DFT results

At the LDA level, CrNi2PtN (space group #123) (remark: doubtful: it includes the strain energy of another functional's geometry) shows a ΔH_mix relative to Ni3PtN (Pm-3m) and Cr3PtN (Pm-3m) of 17.07 meV atom⁻¹. At the GGA-PBEsol level, Cr5NiPt2N2 (space group #139) (remark: doubtful: the cell and its end members may not have kept one structure) shows a ΔH_mix relative to Ni3PtN (Pm-3m) and Cr3PtN (Pm-3m) of 3.902 meV atom⁻¹. According to HSE, Cr2NiPtN (space group P4/mmm) (remark: doubtful: the cell and its end members may not have kept one structure) has a ΔH_mix relative to Ni3PtN (Pm-3m) and Cr3PtN (Pm-3m) of -571.6 meV atom⁻¹.